First-principles data

## wurtzite GaN (P63mc), As on N's site next to interstitial Be, charge +2, Cs symmetry
RPBE at r2SCAN's lattice results
mean distance from Be to 3 N neighbours (for the defect's Be): 1.725 Å